formula & case & functional & remark & result \\
\hline
4H-SiC–amorphous Si$_{0.7}$B$_{0.3}$O$_{0.41}$N$_{0.96}$ interface & - & r2SCAN with hybrid band edges & a learned potential made the glass; this method failed a lab check: barrier for electrons & conduction band discontinuity ΔE$_{c}$ (positive if higher in Si$_{0.7}$B$_{0.3}$O$_{0.41}$N$_{0.96}$) 2.341 eV \\
CuTe(001) [Pmmn]/La$_{2}$SiO$_{5}$(10-1) [P2$_{1}$/c] & - & r2SCAN+rVV10 with HSE06 band edges & this method failed a lab check: a barrier's change between two metals on one substrate & Schottky barrier to the conduction band 3.84 eV; Schottky barrier to the valence band 2.40 eV \\
P-6m2 WC(10-10) on F-43m CdSe(100) & - & r2SCAN+rVV10 with HSE06 band edges & this method failed a lab check: a barrier's change between two metals on one substrate & Schottky barrier to the conduction band 0.19 eV; Schottky barrier to the valence band 1.20 eV \\
Sc$_{5}$Si$_{3}$(0001) [P6$_{3}$/mcm]/CaF$_{2}$(111) [Fm-3m] & - & r2SCAN+rVV10 with HSE06 band edges & this method failed a lab check: a barrier's change between two metals on one substrate & Schottky barrier to the conduction band 2.58 eV; Schottky barrier to the valence band 6.91 eV \\
Nb4N5 on GaN(000-1) & - & r2SCAN with HSE06 band edges & this method failed its lab check & Schottky barrier to the conduction band 1.64 eV; Schottky barrier to the valence band 1.51 eV \\
GaSb(100) with a MoIr overlayer & - & r2SCAN with HSE06 band edges & this method failed its lab check & Schottky barrier to the conduction band 0.43 eV; Schottky barrier to the valence band 0.11 eV \\
TiIr on Ge(111) & - & r2SCAN with HSE06 band edges & this method failed its lab check & Schottky barrier to the conduction band 0.53 eV; Schottky barrier to the valence band 0.12 eV \\
Ge(111) with a Ti$_{3}$Pt overlayer & - & r2SCAN with HSE06 band edges & this method failed its lab check & Schottky barrier to the conduction band 0.03 eV; Schottky barrier to the valence band 0.62 eV \\
O-terminated diamond(100) with a TaB$_{2}$ overlayer & - & r2SCAN with HSE06 band edges & this method failed its lab check & Schottky barrier to the conduction band 3.83 eV; Schottky barrier to the valence band 1.47 eV \\
F-terminated diamond(111) with a RhTe overlayer & - & r2SCAN with HSE06 band edges & this method failed its lab check & Schottky barrier to the conduction band 1.30 eV; Schottky barrier to the valence band 4.00 eV \\
AlGaN$_{2}$(0001) with a CaMg$_{2}$ overlayer & - & r2SCAN with HSE06 band edges & this method failed its lab check & Schottky barrier to the conduction band 1.12 eV; Schottky barrier to the valence band 3.07 eV \\
InGaP$_{2}$(110) with a Ni$_{2}$Si overlayer & - & r2SCAN with HSE06 band edges & this method failed a lab check: a barrier's change between two contacts on one III–V crystal; this method failed a lab check: a barrier's change between two nitrides or other such compounds on Si or Ge & Schottky barrier to the conduction band 0.95 eV; Schottky barrier to the valence band 0.79 eV \\
Si(110) with a PtSi overlayer, with Ag segregation & - & r2SCAN with HSE06 band edges & this method failed its lab check & Schottky barrier to the conduction band 0.70 eV; Schottky barrier to the valence band 0.42 eV \\
SiGe(100) with a LaCu$_{2}$ overlayer & - & r2SCAN with HSE06 band edges & this method failed its lab check & Schottky barrier to the conduction band 0.63 eV; Schottky barrier to the valence band 0.41 eV \\
P substituting for Si at the NiSi(010)/Si(001) interface & incorporated dose: 1.69x10^14 at/cm2 & r²SCAN & an idealized interface; this method failed its lab check & electron Schottky barrier height 0.44 eV; Φ$_{Bp}$ 0.34 eV \\
K(110) on AlN(10−10) (wurtzite structure) & - & r2SCAN+rVV10 with HSE06 band edges & - & Schottky barrier to the conduction band 2.34 eV \\
In$_{2}$AsP(110) with a Mg overlayer & - & r2SCAN with HSE06 band edges & this method failed a lab check: a barrier's change between two contacts on one III–V crystal; this method failed a lab check: a barrier's change between two nitrides or other such compounds on Si or Ge & Schottky barrier to the conduction band -0.25 eV; Schottky barrier to the valence band 1.00 eV \\
W_Ti substitutional impurity at the interface between TiC(111) and 4H-SiC(0001) & incorporated dose: 3.05x10^14 at/cm2 & HSE06 & the cell has a built-in field; an idealized interface; the same calculation in r2SCAN failed its lab check on Si and Ge & electron Schottky barrier height 1.20 eV; Φ$_{Bp}$ 1.94 eV \\
CuAl(001) [C2/m]/SrZrO$_{3}$(110) [Pm-3m] & - & r2SCAN+rVV10 with HSE06 band edges & this method failed a lab check: a barrier's change between two metals on one substrate & Schottky barrier to the conduction band 0.68 eV; Schottky barrier to the valence band 4.17 eV \\
α-Ga$_{2}$O$_{3}$(0001) with a HfNi$_{2}$Ga overlayer & - & r2SCAN with HSE06 band edges & this method failed its lab check & Schottky barrier to the conduction band 0.08 eV; Schottky barrier to the valence band 4.55 eV \\
Ge_Si substitutional impurity at the TiN(111)∥Si(111) interface & incorporated dose: 1.95x10^14 at/cm2 & HSE06 & an idealized interface; the same calculation in r2SCAN failed its lab check & electron Schottky barrier height 0.25 eV; Φ$_{Bp}$ 0.90 eV \\
Ru2B3 on ZnTe(110) & - & r2SCAN with HSE06 band edges & this method failed its lab check & Schottky barrier to the conduction band 0.77 eV; Schottky barrier to the valence band 1.18 eV \\
CdZnTe$_{2}$(110) with a NiSi overlayer & - & r2SCAN with HSE06 band edges & this method failed a lab check: a barrier's change between two contacts on one III–V crystal; this method failed a lab check: a barrier's change between two nitrides or other such compounds on Si or Ge & Schottky barrier to the conduction band 0.62 eV; Schottky barrier to the valence band 0.86 eV \\
SiGe(110) with a ZrH overlayer & - & r2SCAN with HSE06 band edges & this method failed its lab check & Schottky barrier to the conduction band 0.58 eV; Schottky barrier to the valence band 0.45 eV \\